[r²SCAN] Σ17 (530)[001] symmetric tilt grain boundary in bcc W: nearest-neighbour W–W spacing (minimum) = 2.49 Å